Simulation summary

1. zircon-type ZrSiO4, N_O-N_O, charge -1, spin 1/2, about C1 symmetry, nucleus: Zr with 7 O at 2.13 to 2.30 Å and 1 N at 2.16 Å, 2.16 Å from the atom with the most spin: PBEsol on HSE06 geometries (remark: this charge is never the stable one; the isotropic part is numerically unsure by about 3 MHz; the isotropic part lacks core polarization) a_iso(⁹¹Zr) 10.6 MHz